* Si(100)-(2×1):H surface (initially one H per dimer atom) with HCl added at a coverage of 3.4 nm⁻², recoil ejection of SiCl3 from the surface, COM kick to SiCl3 along the outward normal, E_recoil = 4.373 eV, 1 Si-Si bond to slab, group's Si at depth 1.19 Å from topmost atom, A_cell = 1.18 nm², T = 0 K, one run: r2SCAN molecular dynamics largest force drawing SiCl3 back toward the surface 2.13 eV/Å, upward displacement of the SiCl3 at maximum restoring force 1.41 Å, outgoing polar angle θ_out of SiCl3 at the point of escape 11 degrees, E_trans,∥(SiCl3) on clearing the surface 0.01 eV, rotational and vibrational kinetic energy of SiCl3 on leaving the surface 0.06 eV, total kinetic energy of the slab atoms at the moment the SiCl3 comes clear 0.91 eV